With PET-OMat-S (machine-learned potential), we obtain for W2MoSi6 (space group C222) (-1% biaxial strain in the (001) plane) a lowest zone-center optical phonon frequency (negative if imaginary) of 143.1 cm-1.